Calculated properties

[DFT-LDA] delafossite silver indium oxide, ε_biax = -1% in the (11-20) plane (remark: doubtful: the gap is so narrow that the bands may be inverted): me* = 0.30 m_0
[r²SCAN+rVV10] LaCrH6 [R-3m] (remark: not the ground state): me* = 0.45 m_0
[HSE06+D3] ZrSn2S4Se2 [Cm, #8]: me* = 0.68 m_0
[hybrid DFT (HSE06)] LaLiCdAs2 [P3m1, #156], ε_biax = +1.5% in the (0001) plane: me* = 0.56 m_0
[vdW-DF-cx] Na2ScBiSe2S2 [P2/m, #10], ε_biax = +0.5% in the (001) plane (remark: doubtful): me* = 0.77 m_0
[DFT-LDA] C2HCl5 [Pnma, #62], +2.4% axial strain along [001] at fixed cross-section: me* = 2.03 m_0
[optB88-vdW+U] C5H12Cl2N4OZn [P-1, #2], at 1.5 GPa (remark: doubtful): me* = 3.05 m_0
[DFT (r2SCAN)] Ag2VPO6 [C2/m, #12], under biaxial strain of +2% in the (100) plane, other dimensions fixed (remark: doubtful): me* = 4.45 m_0
[DFT (PBEsol)] AgBi2S3Cl [P21/m], +2% biaxial strain in the (001) plane: me* = 0.30 m_0
[DFT (PBEsol)] KB2AsO6 [R-3]: me* = 1.05 m_0
[r²SCAN+D3(BJ)] krypton [P6_3/mmc, #194], at 1 GPa: me* = 0.42 m_0 [lab value: Kr (solid, Fm-3m) at ambient pressure: electron mass 0.5 m_e (from Wannier series of methyl iodide impurity, impurity absorption spectra)]
[DFT (PBEsol)] Li5PS4Cl2 [Amm2, #38], -1.5% uniaxial deformation along [010]: me* = 1.21 m_0
[rev-vdW-DF2] Pb2SnI6 [R-3m, #166]: me* = 0.34 m_0
[DFT (PBEsol)] CdMgSe2 [Cmc2_1, #36]: me* = 0.11 m_0
[r²SCAN+D3(BJ)] C7H8Te [P2_1, #4] (remark: doubtful): me* = 1.55 m_0
[LAK] BaCuPO4 [I-4, #82]: me* = 0.52 m_0